Computed values

With MEAM (force field), we obtain for a (001)-oriented surface of CoCu2 (No. 139) (5.5 Å thick layer) a surface energy per unit area of 1.4 J m⁻².

Calculations on a (100)-oriented surface of D022 tantalum trialuminide (7.7 Å thick layer) with RPBE yield a WF of 4.3 eV. When TaAl3 (phase not stated) is measured, the work function is 3 eV (1500 K, approximate).